With r²SCAN+SOC, we obtain for ordered Ba₀.₅Sr₀.₅CaSb [#107] (remark: doubtful: the gap is so narrow that the bands may be crossed or inverted) a calculated band gap E_g of 0.11 eV.
Calculations on Cu₂ScGaS₄ [#82] with HSE06 yield a calculated band gap E_g of 2.57 eV.
Calculations on SnFBr [#12] (at 8 GPa) with HSE06 yield a calculated band gap E_g of 2.64 eV.
Calculations on K₅AuCl₄ [#12] with evGW@r²SCAN yield a calculated band gap E_g of 6.49 eV.